Relaxed structures from a DFT study of these cases:
- a 2-atom Sn cluster on monolayer 1T-PtSe2
- a single Sn adatom on monolayer 1T-PtSe2
- a 3-atom Sn cluster on monolayer 1T-PtSe2
- a 4-atom Sn cluster on monolayer 1T-PtSe2
- a 5-atom Sn cluster on monolayer 1T-PtSe2
- a 6-atom Sn cluster on monolayer 1T-PtSe2

They can include metastable forms and reference structures, such as a clean host or a free molecule. Learned potentials proposed many of the starting structures, and made any amorphous part.

A slab (Pt16Se32Sn5), relaxed in PBEsol:
53
Lattice="14.8016 0 0 7.4008 12.8186 0 0 0 21.2933" pbc="T T F"
Se 7.41 2.13 2.028
Se 11.093 2.138 1.982
Se 14.784 2.126 2.029
Se 18.501 8.557 2.029
Se 20.35 11.742 1.982
Se 16.665 11.758 1.959
Se 3.704 2.135 2.065
Se 5.558 5.345 2.066
Se 16.653 5.345 2.065
Se 9.242 5.355 2.069
Se 12.962 5.353 2.068
Se 7.408 8.531 2.069
Se 11.099 8.544 2.068
Se 14.794 8.53 2.057
Se 9.267 11.754 2.069
Se 12.934 11.752 2.057
Pt 11.102 0.001 3.275
Pt 5.565 3.205 3.348
Pt 9.258 3.196 3.322
Pt 12.936 3.193 3.314
Pt 16.631 3.193 3.334
Pt 3.707 6.421 3.348
Pt 16.654 9.638 3.295
Pt 20.348 9.624 3.322
Pt 14.824 12.809 3.296
Pt 22.185 12.811 3.314
Pt 3.701 0.004 3.381
Pt 7.4 6.409 3.385
Pt 11.102 6.409 3.363
Pt 14.805 6.408 3.381
Pt 9.251 9.614 3.364
Pt 12.952 9.614 3.354
Se 5.582 1.08 4.646
Se 9.27 1.051 4.593
Se 12.93 1.056 4.6
Se 11.101 4.255 4.631
Se 16.678 7.499 4.646
Se 7.385 10.691 4.632
Se 14.82 10.693 4.614
Se 18.496 10.707 4.593
Se 1.821 1.086 4.657
Se 14.802 4.239 4.657
Se 3.681 4.261 4.689
Se 7.402 4.253 4.663
Se 5.534 7.488 4.663
Se 9.256 7.48 4.667
Se 12.951 7.482 4.66
Se 11.105 10.68 4.66
Sn 3.883 2.424 6.958
Sn 16.996 5.36 6.959
Sn 5.347 5.224 7.129
Sn 16.067 2.873 8.177
Sn 3.717 4.28 9.26

A slab (Pt16Se32Sn5), relaxed in rev-vdW-DF2:
53
Lattice="14.8747 0 0 7.4374 12.8819 0 0 0 21.3984" pbc="T T F"
Se 16.75 11.818 1.938
Se 7.442 2.144 2.013
Se 11.145 2.148 1.969
Se 14.863 2.14 2.02
Se 9.291 5.381 2.05
Se 13.025 5.378 2.05
Se 7.446 8.576 2.05
Se 14.867 8.574 2.034
Se 18.593 8.593 2.013
Se 12.999 11.809 2.034
Se 20.449 11.799 1.969
Se 3.72 2.153 2.062
Se 5.58 5.368 2.061
Se 16.74 5.365 2.061
Se 11.153 8.586 2.051
Se 9.311 11.812 2.05
Pt 11.156 0 3.292
Pt 9.302 3.213 3.337
Pt 12.999 3.209 3.331
Pt 16.737 9.686 3.306
Pt 20.449 9.669 3.337
Pt 14.897 12.872 3.306
Pt 22.294 12.874 3.331
Pt 3.721 0.003 3.393
Pt 5.591 3.221 3.377
Pt 16.715 3.21 3.371
Pt 7.439 6.442 3.396
Pt 11.158 6.441 3.378
Pt 14.878 6.441 3.392
Pt 3.726 6.452 3.376
Pt 9.298 9.663 3.378
Pt 13.016 9.662 3.365
Se 9.312 1.057 4.639
Se 12.993 1.061 4.649
Se 18.587 10.757 4.639
Se 1.828 1.079 4.706
Se 5.615 1.076 4.689
Se 7.446 4.277 4.707
Se 11.155 4.276 4.678
Se 14.864 4.264 4.705
Se 5.568 7.53 4.707
Se 9.302 7.518 4.711
Se 13.017 7.52 4.705
Se 16.755 7.545 4.689
Se 7.421 10.743 4.678
Se 11.161 10.733 4.705
Se 14.894 10.746 4.655
Se 3.697 4.282 4.769
Sn 3.921 2.421 7.08
Sn 17.074 5.406 7.08
Sn 5.381 5.252 7.382
Sn 16.072 2.838 8.202
Sn 3.626 4.239 9.43

A slab (Pt16Se32Sn6), relaxed in r2SCAN+rVV10:
54
Lattice="14.7368 0 0 7.3684 12.7624 0 0 0 21.2" pbc="T T F"
Se 16.59 5.363 1.944
Se 14.84 8.422 1.926
Se 11.041 2.126 2.03
Se 14.734 2.132 2.006
Se 3.68 2.174 1.99
Se 5.545 5.3 2.024
Se 9.195 5.293 2.015
Se 12.914 5.294 1.996
Se 7.34 8.481 1.996
Se 11.028 8.519 1.953
Se 18.448 8.486 1.96
Se 9.21 11.713 1.996
Se 12.896 11.75 1.975
Se 16.557 11.71 2.027
Se 20.261 11.687 2.016
Se 7.365 2.128 2.054
Pt 12.889 9.597 3.216
Pt 3.682 0.025 3.315
Pt 14.733 0 3.335
Pt 12.894 3.184 3.346
Pt 16.568 3.229 3.306
Pt 3.691 6.382 3.31
Pt 11.053 6.37 3.298
Pt 14.77 6.351 3.32
Pt 16.61 9.545 3.288
Pt 5.519 9.558 3.331
Pt 9.194 9.573 3.304
Pt 18.419 12.754 3.345
Pt 5.517 3.209 3.372
Pt 9.209 3.188 3.372
Pt 7.361 6.367 3.361
Pt 14.742 12.756 3.374
Se 16.601 7.437 4.633
Se 9.24 7.455 4.619
Se 12.872 7.49 4.566
Se 14.711 10.582 4.599
Se 1.84 1.074 4.652
Se 5.489 1.055 4.682
Se 9.223 1.056 4.697
Se 12.896 1.054 4.667
Se 3.658 4.274 4.664
Se 7.369 4.254 4.711
Se 11.062 4.264 4.678
Se 14.738 4.252 4.669
Se 5.517 7.439 4.672
Se 7.386 10.626 4.674
Se 18.418 10.62 4.658
Se 11.009 10.702 4.69
Sn 9.65 11.839 6.959
Sn 12.661 10.531 7.053
Sn 9.529 7.219 7.344
Sn 4.835 0.577 7.39
Sn 12.539 7.593 7.413
Sn 10.341 9.634 8.703

A slab (Pt16Se32Sn6), relaxed in r2SCAN+rVV10:
54
Lattice="14.7368 0 0 7.3684 12.7624 0 0 0 21.2" pbc="T T F"
Se 11.089 2.114 1.933
Se 14.708 2.161 1.923
Se 20.267 11.91 1.852
Se 3.706 2.116 2.006
Se 7.354 2.129 2.024
Se 5.573 5.324 2.041
Se 9.211 5.322 2.004
Se 12.943 5.327 2.002
Se 16.528 5.301 1.965
Se 7.384 8.473 2.023
Se 14.722 8.497 2.049
Se 18.398 8.49 1.982
Se 9.231 11.685 2.006
Se 12.892 11.681 2.032
Se 16.566 11.679 2.009
Se 11.043 8.523 2.052
Pt 20.237 9.577 3.222
Pt 11.055 0.013 3.288
Pt 14.74 0.048 3.269
Pt 9.217 3.187 3.299
Pt 12.885 3.193 3.295
Pt 16.542 3.166 3.285
Pt 11.051 6.378 3.335
Pt 18.415 6.381 3.308
Pt 14.741 12.758 3.341
Pt 5.548 3.183 3.365
Pt 7.418 6.37 3.391
Pt 14.733 6.362 3.374
Pt 9.205 9.576 3.371
Pt 12.892 9.568 3.379
Pt 16.582 9.586 3.35
Pt 11.057 12.759 3.351
Se 1.831 1.066 4.648
Se 9.225 1.066 4.644
Se 12.891 1.075 4.6
Se 3.63 4.243 4.594
Se 11.05 4.233 4.626
Se 14.729 4.216 4.649
Se 18.458 10.649 4.595
Se 7.293 10.654 4.559
Se 5.535 1.057 4.678
Se 7.372 4.243 4.733
Se 5.513 7.347 4.703
Se 12.886 7.426 4.69
Se 16.618 7.442 4.672
Se 9.239 7.452 4.724
Se 11.05 10.649 4.699
Se 14.744 10.646 4.687
Sn 5.691 5.71 6.982
Sn 5.116 8.743 7.199
Sn 3.265 4.247 7.303
Sn 17.358 7.203 7.382
Sn 7.457 10.28 7.372
Sn 7.82 7.382 7.932

A slab (Pt16Se32Sn6), relaxed in r2SCAN+rVV10:
54
Lattice="14.7368 0 0 7.3684 12.7624 0 0 0 21.2" pbc="T T F"
Se 20.267 11.909 1.845
Se 11.095 2.103 1.928
Se 14.713 2.171 1.91
Se 3.708 2.12 2.003
Se 7.353 2.13 2.029
Se 5.564 5.33 2.041
Se 9.223 5.309 1.999
Se 12.944 5.326 1.996
Se 16.533 5.304 1.965
Se 7.384 8.476 2.012
Se 18.386 8.487 1.989
Se 9.237 11.684 1.996
Se 12.897 11.678 2.038
Se 16.564 11.674 2.02
Se 11.041 8.518 2.06
Se 14.726 8.499 2.061
Pt 20.234 9.569 3.218
Pt 11.059 0.007 3.29
Pt 14.745 0.053 3.255
Pt 9.218 3.181 3.301
Pt 12.887 3.192 3.284
Pt 16.544 3.168 3.284
Pt 11.049 6.369 3.346
Pt 18.401 6.386 3.319
Pt 11.059 12.761 3.345
Pt 14.741 12.759 3.349
Pt 5.544 3.185 3.364
Pt 7.423 6.369 3.373
Pt 14.741 6.359 3.376
Pt 9.202 9.587 3.365
Pt 12.89 9.567 3.387
Pt 16.581 9.585 3.362
Se 7.293 10.656 4.547
Se 1.831 1.065 4.639
Se 9.23 1.062 4.649
Se 12.897 1.077 4.589
Se 3.632 4.244 4.603
Se 11.054 4.222 4.623
Se 14.726 4.213 4.643
Se 18.464 10.643 4.608
Se 5.53 1.061 4.678
Se 7.364 4.254 4.731
Se 5.52 7.352 4.689
Se 12.888 7.422 4.695
Se 16.607 7.446 4.697
Se 9.221 7.464 4.729
Se 14.742 10.646 4.698
Se 11.046 10.654 4.702
Sn 5.788 5.699 6.959
Sn 5.215 8.716 7.154
Sn 3.379 4.238 7.328
Sn 7.543 10.282 7.321
Sn 17.47 7.207 7.405
Sn 8.133 7.338 7.548

A slab (Pt16Se32Sn6), relaxed in r2SCAN+rVV10:
54
Lattice="14.7368 0 0 7.3684 12.7624 0 0 0 21.2" pbc="T T F"
Se 14.971 8.341 1.801
Se 16.571 5.342 1.944
Se 5.54 5.358 1.926
Se 18.476 8.502 1.93
Se 3.668 2.082 2.019
Se 7.385 2.127 2.001
Se 9.222 5.317 2.015
Se 12.882 5.297 2.015
Se 7.37 8.521 1.998
Se 10.986 8.535 1.997
Se 12.856 11.75 1.997
Se 16.589 11.718 1.997
Se 11.056 2.123 2.051
Se 14.73 2.111 2.063
Se 9.199 11.71 2.077
Se 20.278 11.721 2.052
Pt 12.914 9.576 3.153
Pt 7.368 0.017 3.339
Pt 1.854 3.209 3.318
Pt 5.525 3.193 3.286
Pt 3.695 6.385 3.263
Pt 7.361 6.38 3.307
Pt 11.03 6.383 3.342
Pt 14.773 6.353 3.296
Pt 16.627 9.537 3.252
Pt 20.26 9.571 3.331
Pt 3.686 0.019 3.392
Pt 14.729 0.001 3.413
Pt 9.205 3.193 3.354
Pt 12.89 3.191 3.38
Pt 9.167 9.57 3.389
Pt 18.417 12.758 3.37
Se 12.937 7.513 4.506
Se 14.718 10.563 4.476
Se 3.693 4.279 4.604
Se 7.34 4.263 4.632
Se 5.513 7.432 4.62
Se 16.608 7.43 4.607
Se 5.534 1.091 4.678
Se 9.202 1.067 4.707
Se 12.878 1.066 4.718
Se 11.041 4.266 4.69
Se 14.75 4.27 4.683
Se 9.192 7.433 4.676
Se 7.332 10.626 4.735
Se 18.403 10.613 4.662
Se 1.851 1.051 4.751
Se 10.888 10.679 4.821
Sn 9.555 11.921 7.105
Sn 13.45 7.496 7.19
Sn 14.477 10.229 7.24
Sn 11.362 9.562 7.307
Sn 12.385 12.552 7.528
Sn 7.752 0.11 8.018

A slab (Pt16Se32Sn6), relaxed in r2SCAN+rVV10:
54
Lattice="14.7368 0 0 7.3684 12.7624 0 0 0 21.2" pbc="T T F"
Se 12.881 11.754 1.941
Se 3.718 2.094 1.952
Se 7.351 2.12 1.951
Se 11.059 2.14 2.009
Se 14.715 2.124 2.004
Se 5.527 5.328 1.998
Se 9.23 5.328 2.02
Se 16.566 5.341 2.014
Se 7.369 8.506 2.008
Se 11.049 8.485 2.016
Se 14.732 8.484 2.014
Se 18.427 8.505 2.001
Se 9.205 11.692 2.002
Se 16.578 11.707 1.974
Se 20.262 11.693 1.998
Se 12.908 5.314 2.06
Pt 7.363 0.007 3.292
Pt 11.047 0 3.316
Pt 1.849 3.184 3.285
Pt 5.53 3.186 3.298
Pt 9.199 3.185 3.306
Pt 3.688 6.385 3.336
Pt 7.371 6.381 3.334
Pt 5.526 9.571 3.331
Pt 9.211 9.568 3.335
Pt 12.895 9.595 3.285
Pt 16.578 9.579 3.31
Pt 7.364 12.757 3.33
Pt 11.052 12.761 3.316
Pt 12.889 3.17 3.368
Pt 11.059 6.378 3.375
Pt 14.751 6.392 3.385
Se 1.845 1.074 4.635
Se 5.531 1.066 4.625
Se 9.197 1.062 4.631
Se 3.682 4.234 4.631
Se 7.363 4.242 4.641
Se 11.065 10.639 4.639
Se 18.413 10.64 4.642
Se 14.728 10.651 4.619
Se 12.885 1.039 4.668
Se 11.034 4.233 4.696
Se 14.752 4.226 4.684
Se 5.531 7.445 4.66
Se 9.206 7.446 4.674
Se 12.897 7.478 4.693
Se 16.6 7.477 4.674
Se 7.369 10.634 4.658
Sn 13.027 5.503 6.983
Sn 15.999 3.671 7.309
Sn 15.613 6.383 8.114
Sn 13.832 3.838 9.245
Sn 13.024 6.806 9.597
Sn 15.429 5.555 10.901

A slab (Pt16Se32Sn6), relaxed in r2SCAN+rVV10:
54
Lattice="14.7368 0 0 7.3684 12.7624 0 0 0 21.2" pbc="T T F"
Se 12.891 5.369 1.941
Se 11.087 8.456 1.913
Se 3.687 2.13 2.005
Se 7.362 2.121 2.012
Se 11.053 2.104 2.014
Se 14.742 2.103 2.008
Se 5.519 5.317 2.013
Se 9.198 5.322 1.988
Se 16.589 5.317 1.999
Se 7.354 8.51 2.01
Se 14.743 8.506 1.963
Se 18.438 8.521 2.034
Se 9.194 11.709 1.999
Se 12.898 11.712 1.986
Se 16.588 11.714 2.026
Se 20.255 11.696 2.056
Pt 7.363 -0.001 3.342
Pt 1.842 3.191 3.327
Pt 5.525 3.191 3.337
Pt 9.21 3.194 3.322
Pt 12.899 3.207 3.287
Pt 3.683 6.382 3.343
Pt 7.367 6.381 3.33
Pt 11.05 6.377 3.303
Pt 14.735 6.387 3.3
Pt 9.232 9.558 3.268
Pt 12.89 9.562 3.271
Pt 16.568 9.572 3.329
Pt 11.051 12.76 3.321
Pt 11.046 0.011 3.378
Pt 5.538 9.564 3.378
Pt 7.371 12.761 3.364
Se 11.063 4.26 4.631
Se 14.724 4.265 4.625
Se 12.891 7.45 4.612
Se 9.226 7.451 4.626
Se 11.056 10.61 4.605
Se 14.706 10.613 4.639
Se 1.853 1.066 4.662
Se 5.519 1.059 4.659
Se 9.193 1.081 4.683
Se 12.905 1.093 4.688
Se 3.679 4.253 4.66
Se 7.375 4.258 4.654
Se 5.533 7.43 4.681
Se 16.565 7.446 4.653
Se 7.408 10.617 4.685
Se 18.386 10.641 4.702
Sn 20.468 11.83 7.024
Sn 17.07 11.412 7.193
Sn 11.168 0.715 8.569
Sn 18.986 10.213 9.005
Sn 21.02 12.312 9.853
Sn 18.243 12.074 11.078

A slab (Pt16Se32Sn6), relaxed in r2SCAN+rVV10:
54
Lattice="14.7368 0 0 7.3684 12.7624 0 0 0 21.2" pbc="T T F"
Se 3.69 2.117 1.981
Se 7.362 2.124 1.973
Se 11.073 2.137 2.015
Se 14.725 2.131 2.043
Se 5.529 5.32 1.993
Se 9.213 5.324 2.004
Se 12.888 5.301 2.026
Se 16.582 5.311 1.999
Se 7.368 8.511 2.01
Se 11.041 8.503 2.008
Se 14.731 8.534 1.973
Se 18.426 8.509 1.998
Se 9.192 11.699 2.014
Se 12.906 11.686 1.962
Se 16.567 11.692 1.965
Se 20.278 11.705 2.016
Pt 1.858 3.187 3.33
Pt 5.528 3.187 3.31
Pt 9.202 3.185 3.312
Pt 3.687 6.382 3.323
Pt 7.367 6.381 3.328
Pt 11.051 6.386 3.346
Pt 14.74 6.391 3.307
Pt 5.526 9.574 3.334
Pt 9.207 9.573 3.34
Pt 12.892 9.574 3.314
Pt 16.577 9.577 3.309
Pt 11.056 12.757 3.303
Pt 14.735 12.759 3.298
Pt 18.413 12.759 3.31
Pt 0.001 0.004 3.366
Pt 12.893 3.191 3.382
Se 5.528 1.056 4.625
Se 9.2 1.056 4.633
Se 7.365 4.247 4.641
Se 3.698 4.252 4.647
Se 16.575 7.451 4.638
Se 11.06 10.641 4.646
Se 14.735 10.64 4.629
Se 18.411 10.639 4.643
Se 12.87 1.042 4.686
Se 1.872 1.061 4.67
Se 11.018 4.251 4.665
Se 14.776 4.272 4.668
Se 5.525 7.443 4.653
Se 9.204 7.446 4.665
Se 12.907 7.457 4.652
Se 7.367 10.631 4.673
Sn 14.482 2.36 7.272
Sn 14.397 5.799 7.562
Sn 12.166 4.003 7.776
Sn 15.028 3.902 9.656
Sn 12.675 2.148 9.994
Sn 12.557 5.252 10.375

A slab (Pt16Se32Sn6), relaxed in r2SCAN+rVV10:
54
Lattice="14.7368 0 0 7.3684 12.7624 0 0 0 21.2" pbc="T T F"
Se 14.724 2.124 1.946
Se 11.057 2.171 1.899
Se 20.306 11.803 1.903
Se 3.702 2.118 2.018
Se 7.36 2.124 1.995
Se 9.212 5.326 1.994
Se 12.921 5.349 1.991
Se 16.547 5.31 1.995
Se 7.375 8.478 2.033
Se 11.048 8.524 2.036
Se 14.721 8.498 2.04
Se 18.403 8.48 1.999
Se 9.221 11.691 2.031
Se 12.883 11.683 2.024
Se 16.564 11.679 1.967
Se 5.55 5.329 2.05
Pt 11.06 0.023 3.229
Pt 14.74 0.033 3.311
Pt 9.213 3.191 3.291
Pt 12.89 3.2 3.271
Pt 16.546 3.166 3.305
Pt 11.052 6.382 3.329
Pt 18.411 6.383 3.346
Pt 16.579 9.59 3.338
Pt 20.237 9.567 3.264
Pt 14.744 12.757 3.316
Pt 5.554 3.181 3.361
Pt 7.406 6.37 3.384
Pt 14.728 6.367 3.373
Pt 9.211 9.566 3.371
Pt 12.89 9.571 3.37
Pt 11.058 12.76 3.36
Se 9.237 1.06 4.603
Se 12.868 1.084 4.587
Se 3.637 4.233 4.613
Se 11.056 4.237 4.618
Se 7.31 10.623 4.628
Se 18.44 10.689 4.58
Se 1.838 1.068 4.673
Se 5.551 1.054 4.671
Se 7.4 4.231 4.701
Se 14.719 4.217 4.656
Se 5.514 7.392 4.715
Se 9.244 7.439 4.698
Se 12.883 7.433 4.689
Se 16.593 7.451 4.682
Se 11.051 10.641 4.697
Se 14.744 10.652 4.673
Sn 19.535 8.847 7.145
Sn 5.47 5.754 7.15
Sn 3.039 4.217 7.285
Sn 17.236 7.137 7.448
Sn 7.253 10.206 7.551
Sn 6.996 7.53 8.744

A slab (Pt16Se32Sn6, net moment 0.5 μB), relaxed in r2SCAN+rVV10:
54
Lattice="14.7368 0 0 7.3684 12.7624 0 0 0 21.2" pbc="T T F"
Se 11.06 2.126 1.929
Se 14.725 2.15 1.914
Se 20.283 11.865 1.873
Se 3.697 2.115 2.002
Se 7.367 2.127 2.014
Se 5.542 5.335 2.029
Se 9.244 5.301 1.991
Se 12.893 5.326 1.971
Se 16.539 5.306 1.965
Se 7.38 8.483 2.021
Se 18.395 8.492 1.994
Se 9.234 11.69 2.007
Se 12.896 11.679 2.037
Se 16.566 11.686 2.002
Se 11.045 8.516 2.065
Se 14.727 8.508 2.055
Pt 20.238 9.571 3.242
Pt 7.374 -0.001 3.344
Pt 11.059 0.01 3.28
Pt 14.746 0.047 3.278
Pt 5.541 3.184 3.348
Pt 9.231 3.175 3.309
Pt 12.888 3.194 3.27
Pt 16.545 3.168 3.291
Pt 18.397 6.389 3.329
Pt 11.059 12.761 3.349
Pt 7.406 6.37 3.356
Pt 11.061 6.368 3.356
Pt 14.723 6.359 3.351
Pt 9.205 9.587 3.372
Pt 12.893 9.568 3.389
Pt 16.587 9.591 3.358
Se 9.235 1.054 4.647
Se 12.893 1.083 4.595
Se 3.639 4.248 4.6
Se 11.068 4.221 4.634
Se 14.719 4.218 4.63
Se 7.302 10.658 4.573
Se 18.464 10.651 4.615
Se 1.836 1.066 4.654
Se 5.535 1.066 4.675
Se 7.372 4.249 4.692
Se 5.513 7.341 4.721
Se 12.894 7.421 4.696
Se 9.221 7.456 4.715
Se 16.595 7.451 4.691
Se 11.049 10.655 4.708
Se 14.747 10.651 4.691
Sn 5.843 5.703 6.975
Sn 3.404 4.264 7.334
Sn 5.246 8.691 7.252
Sn 17.479 7.222 7.399
Sn 7.565 10.267 7.358
Sn 8.197 7.328 7.542

A slab (Pt16Se32Sn6), relaxed in r2SCAN+rVV10:
54
Lattice="14.7368 0 0 7.3684 12.7624 0 0 0 21.2" pbc="T T F"
Se 7.375 2.156 1.933
Se 5.548 5.313 1.937
Se 9.198 5.312 1.948
Se 3.679 2.129 1.968
Se 11.063 2.118 1.994
Se 14.734 2.122 2
Se 12.918 5.318 2.014
Se 16.567 5.333 2.012
Se 7.365 8.523 1.996
Se 11.069 8.529 2.02
Se 18.397 8.524 2.027
Se 9.204 11.696 2
Se 12.901 11.672 2.017
Se 16.582 11.67 2.024
Se 20.26 11.697 2.012
Se 14.727 8.505 2.072
Pt -0.001 -0.001 3.331
Pt 3.684 0.005 3.31
Pt 7.37 0.018 3.293
Pt 1.846 3.189 3.315
Pt 5.531 3.195 3.278
Pt 9.208 3.191 3.29
Pt 12.897 3.185 3.331
Pt 3.698 6.375 3.298
Pt 7.367 6.38 3.291
Pt 11.046 6.375 3.299
Pt 9.207 9.575 3.334
Pt 20.26 9.572 3.337
Pt 18.42 12.76 3.335
Pt 14.744 6.362 3.378
Pt 12.882 9.583 3.391
Pt 16.574 9.569 3.388
Se 1.852 1.068 4.639
Se 5.532 1.081 4.618
Se 9.2 1.079 4.633
Se 3.701 4.251 4.622
Se 7.365 4.253 4.603
Se 11.04 4.257 4.633
Se 5.534 7.429 4.637
Se 9.207 7.429 4.634
Se 12.893 1.063 4.657
Se 14.746 4.226 4.673
Se 12.866 7.414 4.688
Se 16.606 7.417 4.702
Se 7.367 10.634 4.659
Se 18.429 10.641 4.681
Se 11.03 10.665 4.674
Se 14.732 10.678 4.7
Sn 14.728 8.672 7.041
Sn 11.732 6.91 7.382
Sn 12.231 9.564 8.343
Sn 13.962 6.893 9.24
Sn 14.883 9.771 9.767
Sn 12.428 8.526 11.045

A slab (Pt16Se32Sn6), relaxed in r2SCAN+rVV10:
54
Lattice="14.7368 0 0 7.3684 12.7624 0 0 0 21.2" pbc="T T F"
Se 12.905 5.339 1.948
Se 11.073 8.481 1.917
Se 3.684 2.131 2.007
Se 7.363 2.125 2.008
Se 11.055 2.104 2.017
Se 14.741 2.104 2.017
Se 5.519 5.317 2.009
Se 9.201 5.313 1.978
Se 16.59 5.314 2.001
Se 7.351 8.518 2.008
Se 14.736 8.502 1.96
Se 18.437 8.518 2.031
Se 9.192 11.712 2.005
Se 12.897 11.714 1.985
Se 16.59 11.714 2.024
Se 20.255 11.695 2.061
Pt 3.682 -0.001 3.323
Pt 7.364 0.002 3.338
Pt 1.842 3.19 3.333
Pt 5.525 3.192 3.335
Pt 9.21 3.194 3.322
Pt 12.897 3.201 3.302
Pt 3.685 6.381 3.342
Pt 7.37 6.381 3.319
Pt 11.057 6.38 3.279
Pt 14.737 6.384 3.302
Pt 9.227 9.561 3.277
Pt 12.889 9.566 3.273
Pt 16.57 9.571 3.322
Pt 11.045 0.011 3.382
Pt 5.534 9.561 3.38
Pt 7.369 12.76 3.372
Se 7.374 4.26 4.649
Se 11.059 4.269 4.628
Se 14.727 4.266 4.637
Se 9.231 7.445 4.617
Se 12.887 7.448 4.605
Se 11.057 10.615 4.613
Se 14.711 10.617 4.634
Se 1.853 1.065 4.668
Se 5.519 1.061 4.657
Se 9.193 1.085 4.679
Se 12.897 1.098 4.691
Se 3.681 4.253 4.661
Se 5.537 7.424 4.677
Se 16.566 7.449 4.65
Se 7.411 10.609 4.682
Se 18.389 10.637 4.701
Sn 20.389 11.755 7.114
Sn 17.028 11.068 7.353
Sn 11.008 0.494 8.642
Sn 19.058 10.033 9.102
Sn 20.897 12.261 9.99
Sn 18.099 11.837 11.14

A slab (Pt16Se32Sn6), relaxed in PBEsol:
54
Lattice="14.8016 0 0 7.4008 12.8186 0 0 0 21.2933" pbc="T T F"
Se 20.368 11.899 1.942
Se 3.715 2.124 2.041
Se 11.109 2.127 1.986
Se 14.782 2.158 1.955
Se 9.288 5.318 2.046
Se 12.949 5.348 2.019
Se 16.603 5.331 2.001
Se 18.477 8.537 2.022
Se 7.405 2.139 2.067
Se 5.567 5.351 2.051
Se 7.416 8.526 2.052
Se 11.094 8.55 2.11
Se 14.795 8.545 2.101
Se 9.275 11.746 2.051
Se 12.954 11.732 2.079
Se 16.646 11.741 2.057
Pt 11.109 0.008 3.317
Pt 14.813 0.049 3.299
Pt 9.269 3.188 3.34
Pt 12.943 3.207 3.29
Pt 16.619 3.183 3.297
Pt 18.479 6.415 3.319
Pt 20.329 9.612 3.251
Pt 3.708 0 3.364
Pt 7.406 -0.001 3.362
Pt 5.563 3.202 3.362
Pt 7.433 6.398 3.354
Pt 11.108 6.397 3.379
Pt 14.787 6.389 3.37
Pt 9.245 9.63 3.388
Pt 12.95 9.611 3.403
Pt 16.661 9.631 3.376
Se 1.847 1.078 4.635
Se 9.271 1.056 4.646
Se 12.956 1.091 4.592
Se 11.118 4.24 4.628
Se 14.789 4.236 4.613
Se 3.656 4.277 4.578
Se 7.335 10.703 4.56
Se 18.553 10.681 4.612
Se 5.559 1.073 4.657
Se 7.393 4.285 4.681
Se 5.532 7.381 4.677
Se 9.249 7.486 4.692
Se 12.95 7.46 4.684
Se 16.677 7.476 4.661
Se 11.098 10.701 4.69
Se 14.811 10.696 4.676
Sn 5.845 5.731 6.927
Sn 5.285 8.732 7.212
Sn 3.411 4.299 7.31
Sn 17.599 7.253 7.348
Sn 7.613 10.284 7.334
Sn 8.203 7.344 7.485

A slab (Pt16Se32Sn6), relaxed in rev-vdW-DF2:
54
Lattice="14.8747 0 0 7.4374 12.8819 0 0 0 21.3984" pbc="T T F"
Se 14.858 2.173 1.937
Se 20.469 11.963 1.915
Se 3.734 2.132 2.031
Se 7.439 2.148 2.049
Se 11.165 2.14 1.96
Se 9.328 5.349 2.027
Se 13.013 5.374 1.996
Se 16.694 5.359 1.992
Se 18.57 8.575 2.019
Se 9.324 11.803 2.033
Se 16.727 11.801 2.033
Se 5.593 5.379 2.052
Se 7.447 8.564 2.05
Se 11.15 8.595 2.091
Se 14.867 8.586 2.081
Se 13.015 11.792 2.067
Pt 11.165 0.011 3.321
Pt 14.886 0.05 3.305
Pt 9.317 3.204 3.347
Pt 13.007 3.224 3.3
Pt 16.7 3.197 3.314
Pt 20.427 9.658 3.28
Pt 3.725 -0.001 3.387
Pt 5.593 3.214 3.383
Pt 7.47 6.428 3.385
Pt 11.164 6.428 3.387
Pt 14.858 6.419 3.38
Pt 18.572 6.449 3.356
Pt 9.292 9.678 3.402
Pt 13.015 9.658 3.417
Pt 16.741 9.682 3.387
Pt 14.881 12.88 3.376
Se 13.02 1.095 4.631
Se 3.67 4.291 4.628
Se 7.374 10.76 4.604
Se 1.85 1.08 4.685
Se 5.59 1.075 4.709
Se 9.319 1.062 4.687
Se 7.44 4.292 4.73
Se 11.172 4.262 4.67
Se 14.858 4.258 4.658
Se 9.303 7.525 4.739
Se 13.013 7.494 4.729
Se 16.75 7.52 4.713
Se 14.885 10.749 4.725
Se 18.635 10.746 4.654
Se 11.155 10.751 4.741
Se 5.562 7.411 4.755
Sn 5.887 5.756 7.036
Sn 5.307 8.788 7.322
Sn 3.422 4.297 7.394
Sn 17.653 7.294 7.449
Sn 7.658 10.368 7.421
Sn 8.279 7.389 7.592

A slab (Pt16Se32Sn6), relaxed in PBEsol:
54
Lattice="14.8016 0 0 7.4008 12.8186 0 0 0 21.2933" pbc="T T F"
Se 3.703 2.135 2.016
Se 11.103 2.128 2.035
Se 14.802 2.126 2.026
Se 7.406 2.168 1.995
Se 5.573 5.337 2
Se 9.223 5.33 1.998
Se 12.976 5.342 2.035
Se 9.25 11.744 2.046
Se 16.65 5.359 2.051
Se 14.793 8.546 2.11
Se 7.399 8.556 2.053
Se 11.114 8.574 2.056
Se 18.478 8.558 2.078
Se 12.959 11.729 2.066
Se 16.65 11.722 2.071
Se 20.348 11.745 2.051
Pt 0 -0.001 3.337
Pt 3.702 0.005 3.33
Pt 7.401 0.019 3.317
Pt 1.855 3.202 3.317
Pt 5.554 3.209 3.304
Pt 9.248 3.207 3.314
Pt 12.956 3.199 3.328
Pt 3.712 6.402 3.323
Pt 7.399 6.407 3.323
Pt 11.095 6.404 3.292
Pt 18.5 12.816 3.347
Pt 14.809 6.389 3.38
Pt 9.249 9.618 3.355
Pt 12.939 9.626 3.401
Pt 16.644 9.611 3.408
Pt 20.348 9.614 3.357
Se 1.855 1.075 4.619
Se 5.554 1.087 4.613
Se 9.244 1.082 4.621
Se 12.952 1.07 4.629
Se 14.813 4.239 4.633
Se 3.711 4.265 4.612
Se 7.397 4.27 4.608
Se 11.101 4.286 4.608
Se 5.554 7.465 4.634
Se 9.263 7.459 4.622
Se 7.398 10.687 4.646
Se 12.924 7.448 4.654
Se 16.663 7.453 4.693
Se 11.083 10.709 4.665
Se 14.795 10.714 4.691
Se 18.51 10.691 4.666
Sn 14.732 8.692 6.972
Sn 11.672 7.035 7.26
Sn 12.246 9.675 8.234
Sn 13.868 6.938 9.159
Sn 14.862 9.757 9.721
Sn 12.332 8.6 10.923
